DFT results

[HSE06] YAlO3 (space group R-3c, No. 167): calculated E_gap = 6.75 eV